First-principles data

Within r²SCAN, ZrNb9(312) (P4/m, No. 83) is found to have a WF of 3.74 eV.
Si3Se5S (P42/m, No. 84) was studied in r²SCAN, where its computed energy band gap equals 2.94 eV.
Sc6Al2N(311) (Fm-3m, No. 225) was studied in r²SCAN, where its surface energy equals 1.55 J/m^2.
Within r²SCAN, SnAs (tin arsenide) (P63/mmc, No. 194) is found to have a modulus of rigidity (G) of 44.5 GPa and an elastic modulus (E) of 110 GPa.
Hg2SnS4 (I-42m, No. 121) was studied in HSE, where its computed energy band gap equals 1.70 eV.
Within r²SCAN, Cs3Y2ScSe3S3 (Cm, No. 8) is found to have a magnetic moment of 0.00 μB per atom.
Within Boltzmann equation in PET-MAD, on a structure that the potential relaxed and DFT didn't, Mg3Be2Te2Se3 (R3m, No. 160) (temperature: 300) is found to have a relative coherence contribution to the lattice thermal conductivity at 300 K (BTE, machine-learned potential) of 0.51 %, a four-phonon scattering fraction for heat-carrying phonons at 300 K (BTE, MLIP) of 12.1 %, a MLIP-BTE mean free path Λ_50 at 50% thermal conductivity accumulation at 300 K of 79.9 nm, an aa component of the lattice thermal conductivity tensor at 300 K (phonon Boltzmann equation, ML interatomic potential) of 22.11 W/m·K, a lattice thermal conductivity along the b axis at 300 K from the Boltzmann transport equation with a machine-learning potential of 22.11 W/m·K and a c-axis κ_lat at 300 K from Boltzmann transport with a machine-learned force field of 11.85 W/m·K.
Within r²SCAN, Pd5AuGe (P4/mmm, No. 123) is found to have a cell volume per atom of 15.9 Å³ per atom.
Within anisotropic Eliashberg theory in r²SCAN, V2Zn (Fmmm, No. 69) (spin-orbit: if heavy) is found to have a r2SCAN superconducting critical temperature from the anisotropic Eliashberg equations with any spin–orbit coupling (SOC) correction applied of 2.2 K.
Within r²SCAN+rVV10, W3MoSe8 (P-6m2, No. 187) is found to have a static dielectric constant of 12.2.
MgP2N4 (R-3, No. 148) was studied in r²SCAN, where its formation energy from the elements equals -0.83 eV/atom.
Within GGA-PBEsol, ScWC2 (I41/amd) is found to have a cell volume per atom of 10.7 Å³ per atom.
NiInO3 (P63/mmc) was studied in r²SCAN, where its density ρ equals 6.61 g cm⁻³, its energy above the convex hull of competing phases equals 89 meV/atom, its E_coh equals 4.49 eV/atom and its density of states at the Fermi level equals 0.03 per eV per atom.
Within r²SCAN, MgZn4InAlO8(10-11) (R3m, No. 160) is found to have a surface energy of 1.16 J/m^2.
Within r²SCAN, C2ON2(011) (Pbcn, No. 60) is found to have a surface energy of 0.49 J/m^2.
TaNb (Pm-3m, No. 221) was studied in r²SCAN, where its density ρ equals 12.62 g cm⁻³, its energy above the convex hull of competing phases equals 13 meV/atom, its E_coh equals 7.14 eV/atom and its density of states at the Fermi level equals 1.35 per eV per atom.
Within r²SCAN, Sn13O24 (P42/m, No. 84) (gap: G0W0, wavelength: 589, thickness: 500) is found to have a computed Kane parameter E_p for the transition across the lowest direct bandgap of 0.00 eV.
Y2TaIr2PtSb3 (I-4m2, No. 119) was studied in r²SCAN, where its density ρ equals 10.86 g cm⁻³, its energy above the convex hull of competing phases equals 13 meV/atom and its E_coh equals 5.89 eV/atom.
tetragonal tin monophosphide was studied in r²SCAN, where its energy above the convex hull of competing phases equals 41 meV/atom and its density of states at the Fermi level equals 0.24 per eV per atom.
InAlSe3 (R3m, No. 160) was studied in r²SCAN+rVV10, where its bulk modulus equals 37 GPa.
LaSc4S6 (C2) was studied in r²SCAN+rVV10, where its magnetic moment equals 0.00 μB per atom.
Within r²SCAN, CoTiSe (R3m, No. 160) is found to have a computed energy band gap of 0.00 eV.
La2Si7C5N4F2 (Cmc21, No. 36) was studied in r²SCAN, where its computed energy band gap equals 2.32 eV.
Within r²SCAN+U, Li4MoO5 (I4, No. 79) is found to have a formation energy from the elements of -2.22 eV/atom.